Calculated properties

1. CoGaCrO4 (P4122), at 600 K: r²SCAN+U frequency ω at which the normalized cumulative κ_L of 100 nm grains reaches 50% 90 cm^-1, frequency ω at which the normalized cumulative κ_L of 100 nm grains reaches 90% 187 cm^-1
2. Ga₄Sb₃As (#121), hole carriers: HSE06 + SOC maximum power factor divided by relaxation time at 600 K with a Seebeck coefficient magnitude of at least 100 μV/K 15 ×10¹⁰ W/(m K² s), maximum power factor divided by relaxation time at 900 K with a Seebeck coefficient magnitude of at least 100 μV/K 33 ×10¹⁰ W/(m K² s)
3. RhTeCl (#12), at 600 K: r²SCAN+rVV10 percentage ratio of third-order to harmonic forces under classical thermal sampling 23, percentage contribution of four-phonon processes to the scattering of heat-carrying phonons 8, tunnelling contribution as a percentage of thermal conductivity 2
4. Ba₂Ti₄O₉F₂ (#12), hole carriers: r²SCAN + SOC (remark: The holes are so heavy that they may hop rather than move in bands, which the calculation assumes) Seebeck coefficient (1e+18 cm⁻³ doping, 300 K) 786 uV/K, Seebeck coefficient (1e+19 cm⁻³ doping, 300 K) 588 uV/K, Seebeck coefficient (1e+20 cm⁻³ doping, 300 K) 389 uV/K, Seebeck coefficient (1e+21 cm⁻³ doping, 300 K) 190 uV/K